DFT results

Formula	Method	Remark	Static dielectric constant
amorphous 86.4SnO2·13.6Ga2O3	r²SCAN	a learned potential made the glass	14.187
amorphous 61.6SnO2·16.3In2O3·22.1HfO2	r²SCAN	a learned potential made the glass	16.229
amorphous Si45Zn29Ti16Al10 oxide	r²SCAN	a learned potential made the glass	8.343
amorphous 87.6SiO2·12.4B2O3	r²SCAN	a learned potential made the glass	3.581